Calculated properties

interface of germanium with Si1−xGex (x = 0.6875) on a (110) Si0.03125Ge0.96875 substrate / HSE06 with spin–orbit coupling / conduction band step from Ge to Si0.3125Ge0.6875 -0.0133 eV / valence band step from Si0.3125Ge0.6875 to Ge 0.218 eV / calculated bandgap of Ge 0.710 eV / calculated bandgap of Si0.3125Ge0.6875 0.915 eV
interface of MgS1−xSex (x = 0.0625) with Hg0.1875Zn0.5625Cd0.25S0.4375Se0.4375Te0.125 on a (001) InP substrate / HSE06 with spin–orbit coupling / conduction band step from MgS0.9375Se0.0625 to Hg0.1875Zn0.5625Cd0.25S0.4375Se0.4375Te0.125 -1.36 eV / valence band step from Hg0.1875Zn0.5625Cd0.25S0.4375Se0.4375Te0.125 to MgS0.9375Se0.0625 -1.34 eV / calculated bandgap of MgS0.9375Se0.0625 4.12 eV / calculated bandgap of Hg0.1875Zn0.5625Cd0.25S0.4375Se0.4375Te0.125 1.41 eV
interface of gallium antimonide with In0.75Al0.1875Ga0.0625As on a (001) GaSb substrate / HSE06 with spin–orbit coupling / conduction band step from GaSb to In0.75Al0.1875Ga0.0625As -0.661 eV / valence band step from In0.75Al0.1875Ga0.0625As to GaSb 0.587 eV / calculated bandgap of GaSb 0.589 eV / calculated bandgap of In0.75Al0.1875Ga0.0625As 0.516 eV
interface of gallium antimonide with In0.3125Ga0.6875As0.625Sb0.375 on a (001) GaSb substrate / HSE06 with spin–orbit coupling / conduction band step from GaSb to In0.3125Ga0.6875As0.625Sb0.375 -0.587 eV / valence band step from In0.3125Ga0.6875As0.625Sb0.375 to GaSb 0.171 eV / calculated bandgap of GaSb 0.589 eV / calculated bandgap of In0.3125Ga0.6875As0.625Sb0.375 0.174 eV